{"compound": "a-InGaZnO4 (cooling rate 270 K/ps)", "system": "O atom (bonded to 1 In, 1 Ga and 1 Zn at 1.79 to 2.07 Å), no defects, quench #4", "method": "r²SCAN with semicore states", "remark": "such values missed their lab check; a learned potential made the glass", "quadrupole coupling C_Q of ¹⁷O [MHz]": 5.86}
{"compound": "amorphous multicomponent oxide with In, Ga and Zn cations in a mole ratio of 2:1:2", "system": "O atom (bonded to 3 In and 1 Ga; 3.07 Å from the defect) at interstitial H (charge -1; as a hydroxyl; nearest metals Zn at 2.5 Å, In at 2.6 Å, Ga at 2.6 Å, Zn at 2.6 Å and Zn at 2.7 Å)", "method": "HSE06 on r²SCAN geometries", "remark": "such values missed their lab check; a learned potential made the glass; it may ionize in a larger cell; metals trap two of the electrons, and in HSE06 such forms are almost never as stable as charge +1", "quadrupole coupling C_Q of ¹⁷O [MHz]": -4.81}
{"compound": "amorphous indium-zinc oxide (1:1 In:Zn)", "system": "O atom (bonded to 2 In and 2 Zn at 1.92 to 2.36 Å), no defects, quench #1", "method": "HSE06 on r²SCAN geometries", "remark": "such values missed their lab check; a learned potential made the glass", "quadrupole coupling C_Q of ¹⁷O [MHz]": 2.85}
{"compound": "amorphous indium-zinc oxide (5:1 In:Zn)", "system": "O atom (bonded to 3 In and 1 Zn at 2.03 to 2.21 Å), no defects, quench #2", "method": "HSE06 on r²SCAN geometries", "remark": "such values missed their lab check; a learned potential made the glass", "quadrupole coupling C_Q of ¹⁷O [MHz]": -1.76}
{"compound": "a-Ga2O3", "system": "O atom (bonded to 3 Ga; 2.59 Å from the defect) at an O vacancy holding two H (charge 0; as two H on metals; the missing O was bonded to 3 Ga; nearest metals Ga at 1.6 Å, Ga at 1.8 Å, Ga at 2.7 Å, Ga at 2.8 Å and Ga at 3.4 Å)", "method": "HSE06 on r²SCAN geometries", "remark": "such values missed their lab check; a learned potential made the glass", "quadrupole coupling C_Q of ¹⁷O [MHz]": 6.80}
{"compound": "amorphous In-Ga oxide (In:Ga = 1:5)", "system": "O atom (bonded to 3 Ga at 1.81 to 1.93 Å) (the higher in coupling of 2 such), defect-free, quenched sample 2", "method": "r²SCAN with semicore states", "remark": "such values missed their lab check; a learned potential made the glass", "quadrupole coupling C_Q of ¹⁷O [MHz]": 5.21}
{"compound": "amorphous multicomponent oxide with In, Ga and Zn cations in a mole ratio of 1:3:6", "system": "O atom (bonded to 1 Ga and 2 Zn; 3.24 Å from the defect) at interstitial H (charge +1; as a hydroxyl; nearest metals Zn at 2.5 Å, Zn at 2.5 Å, Zn at 2.5 Å, In at 2.6 Å and Zn at 3.1 Å)", "method": "LAK on r²SCAN geometries", "remark": "such values missed their lab check; a learned potential made the glass", "quadrupole coupling C_Q of ¹⁷O [MHz]": 4.87}
{"compound": "amorphous multicomponent oxide with In, Ga and Zn cations in a mole ratio of 2:1:1", "system": "O atom (bonded to 2 In and 1 Ga; 3.96 Å from the defect) at interstitial H (charge -1; as H on metal; nearest metals In at 1.9 Å, In at 1.9 Å, In at 2.9 Å, Zn at 3.3 Å and Ga at 3.4 Å)", "method": "LAK on r²SCAN geometries", "remark": "such values missed their lab check; a learned potential made the glass; usually not the lowest form at this charge", "quadrupole coupling C_Q of ¹⁷O [MHz]": 4.35}
{"compound": "amorphous In-Ga-Zn oxide (In:Ga:Zn = 3:1:1)", "system": "O atom (bonded to 2 In and 2 Zn; to 1 In and 2 Zn without the defect; 3.28 Å from the defect) at an O vacancy (charge +2; the missing O was bonded to 4 In; nearest metals In at 2.3 Å, In at 2.4 Å, In at 2.5 Å, In at 2.6 Å and In at 3.6 Å)", "method": "LAK on r²SCAN geometries", "remark": "such values missed their lab check; a learned potential made the glass; the sign means little, as η is near 1", "quadrupole coupling C_Q of ¹⁷O [MHz]": 2.73}
{"compound": "amorphous In-Ga-Zn oxide (In:Ga:Zn = 5:1:3)", "system": "O atom (neighbours Ga at 1.86 Å (which has 4 O), Zn at 1.93 Å (4 O), In at 2.03 Å (6 O); 3.53 Å from the defect) at interstitial H (charge -1; as H on metal; nearest metals Zn at 1.7 Å, Ga at 1.7 Å, Zn at 2.8 Å, Zn at 2.9 Å and Ga at 3.1 Å)", "method": "HSE06 on r²SCAN geometries", "remark": "such values missed their lab check; a learned potential made the glass; usually not the lowest form at this charge; includes a lasting rearrangement of the glass", "quadrupole coupling C_Q of ¹⁷O [MHz]": 5.40, "field-gradient asymmetry η": 0.39}
{"compound": "amorphous multicomponent oxide with In, Ga and Zn cations in a mole ratio of 4:2:3", "system": "O atom (bonded to 2 In, 1 Ga and 1 Zn; 2.77 Å from the defect) at an O vacancy holding one H (charge +1; as H on metal; the missing O was bonded to 2 In and 2 Zn; nearest metals In at 2.0 Å, Zn at 2.2 Å, In at 2.3 Å, Zn at 2.6 Å and In at 3.4 Å)", "method": "HSE06 on r²SCAN geometries", "remark": "such values missed their lab check; a learned potential made the glass", "quadrupole coupling C_Q of ¹⁷O [MHz]": 3.74}
{"compound": "amorphous gallium-zinc oxide (2:1 Ga:Zn)", "system": "O atom (bonded to 2 Ga and 1 Zn; 2.86 Å from the defect) at interstitial H (charge -1; as H on metal; nearest metals Ga at 1.6 Å, Ga at 1.9 Å, Ga at 2.6 Å, Zn at 2.7 Å and Zn at 3.2 Å)", "method": "r2SCAN", "remark": "such values missed their lab check; a learned potential made the glass; usually not the lowest form at this charge", "quadrupole coupling C_Q of ¹⁷O [MHz]": 3.05, "field-gradient asymmetry η": 0.04}